compound  system  functional  remark  result
amorphous phase of ZrSiO4  one He atom  r2SCAN+rVV10  this method missed its lab check on average over such films; a learned potential made the glass  barrier to permeation (highest point of the easiest path through the glass, relative to the free gas, median over 5 cells) 0.69 eV; barrier to permeation with zero-point energy (highest point of the easiest path through the glass, relative to the free gas, median over 5 cells) 0.76 eV; barrier to diffusion (highest point of the easiest path through the glass, relative to the lowest site, median over 5 cells) 0.69 eV; barrier to diffusion with zero-point energy (highest point of the easiest path through the glass, relative to the lowest site, median over 5 cells) 0.73 eV
a-SiO2 with OH:Si = 1:6 (Si36O75H6 cell)  one CO2 molecule, at one cell's bottleneck, centred 0.7 Å from the nearest atom of the undisturbed glass, closest contact O to H 1.97 Å  r2SCAN+rVV10  not checked against measurements; the glass is a bond-switching model; a lower path may be missing  barrier to permeation (highest point of the easiest path through the glass, relative to the free gas) 0.46 eV; barrier to diffusion (highest point of the easiest path through the glass, relative to the lowest site) 0.94 eV; zero-point correction to the barrier to permeation 0.03 eV